Compound	System	Functional	Remark	O 1s BE shift (initial state only) vs. mean O BE of the defect-free film [eV]	Defect-induced initial-state shift in the O 1s binding energy of the same atom [eV]
amorphous Ga-Zn mixed oxide with a molar Ga-to-Zn ratio of 1:5	O atom (bonded to 1 Ga and 3 Zn; 2.49 Å from the defect) at interstitial H (charge -1; as H on metal; nearest metals Zn at 1.6 Å, Zn at 1.7 Å, Zn at 2.7 Å, Zn at 2.9 Å and Zn at 3.0 Å)	r2SCAN	not checked against measurements; a learned potential made the glass; usually not the lowest form at this charge; includes a lasting rearrangement of the glass; without the cell's charged background, about 0.2 eV higher per unit of positive charge; with the core hole its sign may differ	0.12	-0.16
amorphous In-Ga mixed oxide with a molar In-to-Ga ratio of 2:1	O atom (bonded to 2 In and 1 Ga; 2.89 Å from the defect) at interstitial H (charge -1; as a hydroxyl; nearest metals Ga at 2.5 Å, In at 2.6 Å, In at 2.7 Å, Ga at 2.8 Å and In at 3.5 Å)	r2SCAN	not checked against measurements; a learned potential made the glass; it may ionize in a larger cell; metals trap two of the electrons, and in HSE06 such forms are almost never as stable as charge +1; without the cell's charged background, about 0.2 eV higher per unit of positive charge; with the core hole its sign may differ	-0.35	-0.22
In-Ga-Zn oxide (amorphous, 2:3:1 metal atomic ratio)	O atom (bonded to 2 In and 1 Ga; to 3 In and 1 Ga without the defect; 2.73 Å from the defect) at an O vacancy (charge 0; the missing O was bonded to 1 In and 2 Ga; nearest metals In at 1.3 Å, Ga at 1.8 Å, Ga at 2.4 Å, In at 3.3 Å and Zn at 3.5 Å)	r2SCAN	not checked against measurements; a learned potential made the glass; with the core hole its sign may differ	0.04	-0.21
amorphous In-Ga mixed oxide with a molar In-to-Ga ratio of 1:2	O atom (bonded to 1 In and 3 Ga; to 1 In and 2 Ga without the defect; 2.75 Å from the defect) at an O vacancy holding one H (charge -1; as H on metal; the missing O was bonded to 3 In and 1 Ga; nearest metals Ga at 1.8 Å, In at 2.2 Å, In at 2.4 Å, In at 2.7 Å and Ga at 2.8 Å)	r2SCAN	not checked against measurements; a learned potential made the glass; metals trap two of the electrons, and in HSE06 such forms are almost never as stable as charge +1; includes a lasting rearrangement of the glass; without the cell's charged background, about 0.2 eV higher per unit of positive charge; with the core hole its sign may differ	0.02	0.19